First-principles data

r2SCAN predicts that Fe3CoGa (Cm) has a magnetic moment per atom of 1.91 Bohr magnetons per atom.

r2SCAN gives strontium indate (P21/c, monoclinic) a magnetic moment per atom of 0.00 Bohr magnetons per atom.

r²SCAN+U predicts that MgMnSnO4 (Imma, orthorhombic) has a magnetic moment per atom of 0.00 Bohr magnetons per atom.

r2SCAN gives Sr2OsO3 (Immm, orthorhombic) a magnetic moment per atom of 0.00 Bohr magnetons per atom.

r²SCAN+rVV10 predicts that Li2PtIn (F-43m, cubic) has a magnetic moment per atom of 0.00 Bohr magnetons per atom.

r2SCAN predicts that chalcopyrite CdGeP2 (I-42d) has a magnetic moment per atom of 0.00 Bohr magnetons per atom.

r2SCAN predicts that Ti4AgIn (P4/mmm, tetragonal) (remark: the magnetic order is undecided) has a magnetic moment per atom of 0.01 Bohr magnetons per atom.

rev-vdW-DF2 predicts that SbTeSe4 (P2/m, monoclinic) has a magnetic moment per atom of 0.00 Bohr magnetons per atom.

r2SCAN predicts that BaCa2Ge4 (Immm) has a magnetic moment per atom of 0.00 Bohr magnetons per atom.

HSE06+D3 predicts that Bi2SnTe4 (R-3m, rhombohedral) has a magnetic moment per atom of 0.00 Bohr magnetons per atom.

r2SCAN predicts that Ag3AuS2 (R-3m) has a magnetic moment per atom of 0.00 Bohr magnetons per atom.

optB86b-vdW predicts that tin monotelluride (Pnma, orthorhombic) has a magnetic moment per atom of 0.00 Bohr magnetons per atom.

r²SCAN+D4 predicts that Sb4S3 (Pnma, orthorhombic) has a magnetic moment per atom of 0.00 Bohr magnetons per atom.

r2SCAN gives Y6TeO12 (R-3, rhombohedral) a magnetic moment per atom of 0.00 Bohr magnetons per atom.

HSE06 gives NaAgGa2O4 (Pc, monoclinic) a magnetic moment per atom of 0.00 Bohr magnetons per atom.

r²SCAN+rVV10 predicts that Ho4Sb3Te (Pmmm, orthorhombic) (remark: 4f moments left out) has a magnetic moment per atom of 0.00 Bohr magnetons per atom.